| crystal | symmetry | theory | elastic constant C11 [GPa] | elastic constant C12 [GPa] | elastic constant C13 [GPa] | elastic constant C22 [GPa] | elastic constant C23 [GPa] | elastic constant C33 [GPa] |
|---|---|---|---|---|---|---|---|---|
| Y5ZrP6 | C2/m | r2SCAN meta-GGA | 186 | 47.0 | 61.0 | 188 | 61.6 | 173 |